Formula	Space group	Case	Method	Result
GeHf2	I4/mcm, tetragonal	substitutional In on the Ge site, substituted fraction x = 1/8	DFT (r2SCAN)	substitutional energy 2.0 eV
Cr3N	P6322	(11-20) surface, 11.5 Å film	DFT-PBEsol	DOS near E_F (about ±0.2 eV) 0.999 states/eV per atom
GaTi6Zn	P4/mmm, tetragonal	neutral Ti vacancy (next to 2 Ga, 8 Ti and 2 Zn), 32-atom supercell, referenced to the pure elements	SevenNet-l3i5 (machine-learned potential)	formation energy 1.4 eV
ilmenite-type zinc metasilicate	R-3, rhombohedral	substitutional Ge on the Si site, 7.14% Ge-doped	HLE17	calculated widest band gap in the vicinity of the Fermi level 4.710 eV; calculated gap between the highest occupied and lowest unoccupied levels 4.710 eV
Ir2Mg (10-10)	P63/mmc, hexagonal	thickness t = 8.9 Å	DFT (r2SCAN)	WF 4.1 eV
Bi3InSb2Te9	-	neutral Te vacancy (site 7 of 9) in a sheet, 30-atom supercell	hybrid DFT (HSE06)	E_vac − E_VBM 5.0 eV
Ir3Cu	P4/mmm	-	SOGGA	elastic modulus C33 397.3 GPa; elastic modulus C44 203.5 GPa; Poisson's ratio (Hill) 0.269
bismuth fluoride (BiF3)	Cmcm, orthorhombic	-	HISS+SOC	calculated direct band gap 6.133 eV
NiSe6Ta2	C2/m, monoclinic	-	PBEsol+DMFT	calculated band-gap energy 0.0 eV
Al4Ru5Ti (110)	P4/mmm, tetragonal	thickness t = 8.5 Å	HISS	DOS near E_F (about ±0.2 eV) 0.405 states/eV per atom
Ag3Cu2	P4mm	(110) surface, 8.1 Å film	DFT (r2SCAN)	⟨d_NN⟩ 2.628 Å; film thickness t from the outermost nuclear positions 6.222 Å; shortest nearest-neighbor distance 2.400 Å
Ir2La5Sn	Fmmm, orthorhombic	substitutional Pb on the Sn site, substituted fraction x = 1/4	DFT (r2SCAN)	DOS near E_F (about ±0.4 eV) 0.905 states/eV per atom